When a two-dimensional crystal of GaTe (uniaxially strained in-plane by +3%, normal to a shortest lattice vector) is calculated with PBEsol, the lowest zone-center optical phonon frequency (negative if imaginary) is 42.41 1/cm.
When ordered GaP$_{0.5}$Sb$_{0.5}$ (space group R3m) (at the lattice parameters of In$_{2}$PSb) is calculated with r²SCAN, the DOS within ~0.2 eV of E$_{F}$ is 0.077 states/eV per atom.
We ran MACE-MPA-0 (machine-learned potential) on IrRhAl (space group P3m1) and found that its ΔE$_{f}$ is -0.5 eV/atom.
When Sn4S2SeTe (space group Pmm2) is calculated with TASK (remark: doubtful), the harmonic average of the effective mass of holes over crystal directions is 0.169 mₑ.